Cl adsorbed on clean Cu(110), coverage 2.8 nm⁻², reaction 1/2 Cl2(g) → Cl(surface), 0.72 nm² slab cell / rev-vdW-DF2//r2SCAN+rVV10 (remark: r2SCAN+rVV10 missed its lab check) / mean reaction energy (from zero up to this coverage): -2.20 eV / mean reaction energy (from 1.4 per nm² up to this coverage): -2.21 eV
gas-phase dissociation Mo(iPrCp)H⁺ → MoH⁺ + iPrCp / ωB97M-V//ωB97X-D3(BJ) (remark: not checked against measurements; a ground state's spin is unsure) / dissociation energy at 0 K: 4.54 eV
gaseous Ni(CO)2(SMe2), name: dicarbonyl(dimethyl sulfide)nickel / ωB97M-V//ωB97X-D3(BJ) (remark: not checked against measurements; the double hybrid and the other functionals disagree) / vertical ionization energy: 7.17 eV / adiabatic ionization energy: 6.54 eV
clean (110) facet of W, reaction HfCp2Me2 → Hf(C5H5)2Me* + Me* (HfCp2Me2 = bis(cyclopentadienyl)dimethylhafnium) at a full inhibitor layer of trimethoxy(propyl)silane (bound by Si(nPr)(OMe)3 → SiC5H13O2* + CH2O* + ½ H2; 2.0 per nm²), in-plane cell area 1.48 nm² / r2SCAN+rVV10 (remark: an unconfirmed saddle; the inhibitors move aside, over an unknown barrier) / reacting Hf-C distance at the transition state: 3.12 Å / reacting C-W distance at the transition state: 3.95 Å
Br⁻ + GeFBr⁺ ion-pair channel of gas-phase GeFBr2 under electron impact / r2SCAN-D4//ωB97X-D3(BJ) (remark: not checked against measurements) / thermochemical threshold energy at 0 K: 8.48 eV
aqueous cleavage of the Sn-O bond of Sn(CH3)(OH)2-OSn(OH)2CH3 (a cluster model of a tin-oxo resist) by water (helped by NH3), microsolvated by 3 additional H2O, c(etchant) = 1 mol/L, bond hydrolysis / ωB97M-V/SMD//B3LYP-D4 (remark: this method missed its lab check; includes the metal's uptake of water; the metal may hold too few waters; forms with a further bridge, which can be much lower, were left out) / Gibbs energy of the reactant complex relative to the separated reactants (25 °C): -17.2 kJ/mol / Gibbs energy of the product complex relative to the separated reactants (25 °C): -10.1 kJ/mol
GaAs, complex of an As-site vacancy and a Ga-site vacancy, charge +1, spin 1/2, about Cs symmetry, nucleus: Ga with 4 As at 2.44 to 2.50 Å, 5.91 Å from the atom with the most spin, mean of 2 alike / HSE06 (remark: sensitive to the k-mesh; the isotropic part lacks core polarization) / isotropic ⁶⁹Ga hyperfine coupling a: 46.5 MHz / axial ⁶⁹Ga hyperfine coupling b (A∥ = a + 2b): 6.93 MHz
Rh(cyclo[CCH2CH2CHCHCH2CH2CH])(EtCp) adsorbed on Rh(211) / rev-vdW-DF2 (remark: this method missed its lab check) / formation energy (against Rh(s), CH4(g) and H2(g)): 11.93 eV
hydroxylated (0001) surface of α-Al2O3 with a bridging OH density of 15.3 nm⁻², C atom (in C10H14IrO4; bonded to O and 2 C; C-O 1.25 Å, C-C 1.42 to 1.51 Å; one of 2 alike) of the adsorbed product of the step O-H* + Ir(acac)3 → O-Ir(acac)2* + Hacac, θ = 0.73 nm⁻² / HSE06 ΔSCF on r2SCAN+rVV10 geometries (remark: its lab check passed, but had no case like this; the product may have lower forms) / core-level C 1s binding energy (from the vacuum level of the adsorbate-free surface, calibrated to one measured line): 290.83 eV
a-SiO2 with 4.1 surface OH sites per nm², band of the rock of CH3 bonded to N (mixed with the rock of CH3 bonded to C; the lower in wavenumber of 2 such; 4 modes per cell) at the reacting site before the step O-H* + O-Hf(NEtMe)3* → (O)2Hf(NEtMe)2* + HNEtMe (earlier: Hf(NEtMe)4 binds at O-H and loses NEtMe as HNEtMe), 1.5 nm² per periodic cell / r2SCAN+rVV10 (remark: such values missed their lab check in r2SCAN+rVV10; one small patch, and a learned potential made the glass) / harmonic wavenumber of the band's lowest mode: 1098 cm-1 / harmonic wavenumber of the band's highest mode: 1133 cm-1
additional zirconium atom in the amorphous W2N matrix, inserted into the largest voids, then relaxed, average over sites / RPBE on r2SCAN geometries (remark: not checked against measurements; a learned potential made the glass) / solution energy (against bulk Zr): -1.29 eV
bare Mo(110), surface Mo atom (bonded to 10 Mo, and to 2 C of the adsorbate; 0.1 Å above the adsorbate-free surface's top heavy atom) beside the adsorbed product of the step aniline → NHPh* + H* (aniline dissociates at a bond to H), coverage 0.89 per nm² / RPBE ΔSCF on r2SCAN+rVV10 geometries (remark: its lab check passed, but had no case like this; the product may have lower forms) / core-level Mo 3d5/2 binding energy (from the Fermi level, calibrated to one measured line): 227.84 eV / core-level Mo 3d5/2 binding-energy shift (relative to the substrate's own line): -0.06 eV